Calculations on a sheet of InGaS2 (space group R3m) (3-layer stack) with HSE06@PBE (remark: doubtful) yield an ionization potential (IP) of 6.70 eV.
Calculations on a rutile GeO2(100) slab (space group P42/mnm) (4.5 Å thick film) with HSE06 yield an ionization potential (IP) of 9.90 eV.
Calculations on a sheet of Janus SnSSe (space group P3m1) (1 layer) with HSE06@PBE (remark: doubtful) yield an ionization potential (IP) of 6.44 eV.
Calculations on a sheet of InGaSe2 (space group Cm) (4-layer stack) with r2SCAN+D3(BJ) (remark: doubtful) yield an ionization potential (IP) of 5.30 eV.
Calculations on a sheet of BiSbSe2I2 (space group Pmc21) (1 monolayer) with HSE06@PBE yield an ionization potential (IP) of 6.41 eV.
Calculations on a theta-Al2O3(100) slab (11.6 Å thick film) with PBEsol+D3 yield an ionization potential (IP) of 7.06 eV.
In experiments on ZnS (phase not stated), the ionisation energy is 7.5 eV (photothreshold). Calculations on a wurtzite ZnS(11-20) slab (space group P63mc) (5.7 Å thick film) with PBEsol yield an ionization potential (IP) of 6.23 eV.
With WC, we obtain for an InGa2As3(010) slab (space group Imm2) (12.5 Å thick film) an ionization potential (IP) of 4.87 eV.
Calculations on the (010) surface of GeSiO4 (space group Cmmm) (15.3 Å film) with PBE yield an ionization potential (IP) of 7.65 eV.
Calculations on a Pb3C2Ge(11-20) slab (space group P3m1) (4.0 Å thick film) with PBE+D3 yield an ionization potential (IP) of 4.51 eV.
With PBE, we obtain for a HfZrO4(100) slab (space group Pmmn) (8.9 Å thick film) an ionization potential (IP) of 5.06 eV.
As measured, the (110) surface of GaAs (F-43m) has an ionisation energy of 5.56 eV ((110) face). Calculations on a GaAs(110) slab (8.0 Å thick film) with LAK yield an ionization potential (IP) of 5.27 eV.
Calculations on the (11-20) surface of LaYO3 (space group P3m1) (5.7 Å film) with HSE06@PBE yield an ionization potential (IP) of 5.03 eV.
Calculations on a Li2GaAlO4(010) slab (space group C2/m) (4.3 Å thick film) with HSE06@PBE yield an ionization potential (IP) of 6.64 eV.
Calculations on an In2AlAs2Sb(100) slab (space group Imm2) (6.4 Å thick film) with r²SCAN yield an ionization potential (IP) of 5.09 eV.
Calculations on a CsSbF6(11-20) slab (space group R-3) (7.6 Å thick film) with LDA yield an ionization potential (IP) of 9.88 eV.
Calculations on a PbSO3(001) slab (space group Pnma) (10.2 Å thick film) with PBEsol yield an ionization potential (IP) of 6.05 eV.
With WC, we obtain for the (010) surface of cerussite (PbCO3) (space group Pnma) (10.3 Å film) an ionization potential (IP) of 6.52 eV.
Calculations on a rock-salt ScN(001) slab (20.3 Å thick film) with r2SCAN+D3(BJ)-ATM yield an ionization potential (IP) of 3.70 eV.
With vdW-DF-cx, we obtain for a Ga2AsBi(11-20) slab (space group R3m) (4.2 Å thick film) an ionization potential (IP) of 4.65 eV.
With PBEsol+D3, we obtain for the (11-20) surface of GeSiCSn (space group P3m1) (7.4 Å film) an ionization potential (IP) of 4.61 eV.
Calculations on an InGa2Sb3(100) slab (space group I-4m2) (4.4 Å thick film) with LDA yield an ionization potential (IP) of 4.90 eV.